Computed values

cubic yttrium sesquioxide, point defect Si_Y, charge +1, on the Y site with 6 O at 2.25 to 2.33 Å, atom: Y with 6 O at 2.20 to 2.68 Å, 4.0 Å from the defect by DFT-r2SCAN => ground-state q_Bader(Y) 2.19 e, Y Bader charge variation ΔQ with respect to the perfect lattice -0.01 e